DFT results

Task: estimate the rev-vdW-DF2 result for Cd1 Pb1 S2 (space group P$\bar{6}$m2).
Answer: average volume per atom 31 Å^3/atom

Q: What does DFT (PBEsol) give for a nanosheet of Hf1 Se6 V1 Zr1 (+1% biaxial strain in its plane)?
A: The electronic density of states near the Fermi level (within about 0.2 eV) is 0.627 states/eV per atom, the spin polarization around the Fermi energy is 33.79 % and the maximum local spin moment is 1.713 Bohr magnetons.